DFT results

Formula; Symmetry; Method; Hole mass (harmonic mean over directions) [m_e]
LiCaN; #131; PBEsol+D3(BJ); 0.563